With HSE06 ΔSCF on r2SCAN geometries, we obtain for an O atom (neighbours Ga at 1.88 Å (which has 4 O), Zn at 1.94 Å (4 O), In at 2.13 Å (5 O), In at 2.39 Å (6 O)) in amorphous InGaZnO_x (In/Ga/Zn molar ratio 3/1/2) (defect-free, quenched sample 5) (remark: not checked against measurements; a learned potential made the glass) an O 1s core-level binding energy shift relative to the O average in the defect-free film of 0.19 eV.